Simulation summary

We ran r²SCAN+U on CsVF3 [No. 160] and found that its modulus of elasticity in shear is 31 GPa and its elastic modulus is 79 GPa.
We ran DFT (r2SCAN) on Ti3BC [No. 63] and found that its modulus of elasticity in shear is 131 GPa and its elastic modulus is 321 GPa.
We ran r²SCAN+rVV10 on TlSbO3 [No. 163] and found that its modulus of elasticity in shear is 26 GPa and its elastic modulus is 65 GPa.
We ran DFT (r2SCAN) on CrMn7BeAl3B8 [Pmm2] and found that its modulus of elasticity in shear is 151 GPa and its elastic modulus is 327 GPa.
When KCdOF [No. 186] is calculated with r²SCAN+rVV10, the modulus of elasticity in shear is 13 GPa and the elastic modulus is 35 GPa.
We ran DFT (r2SCAN) on ScNi5 [No. 191] and found that its modulus of elasticity in shear is 86 GPa and its elastic modulus is 221 GPa.
We ran DFT (r2SCAN) on TiFe3Co4 [No. 123] and found that its modulus of elasticity in shear is 110 GPa and its elastic modulus is 276 GPa.
When Ba4Zn3Fe2Ge3O16 [P21] is calculated with DFT (r2SCAN), the modulus of elasticity in shear is 34 GPa and the elastic modulus is 88 GPa.